Computed values

LaIrGa2Ge [I4mm]
functional: DFT-r2SCAN
ΔEf: -0.80 eV atom⁻¹